Calculated properties

At the DFT-PBEsol level, intermetallic NbNi₂ (space group Fd-3m, no. 227) shows a volume of 12.5 Å³ per atom. At the DFT-PBEsol level, HfGeO4 (space group I41/a) (+2.4% biaxial strain in the (110) plane) (remark: doubtful: two programs disagree under PBEsol) shows an energy relative to the unstrained cell of 12.39 meV/atom.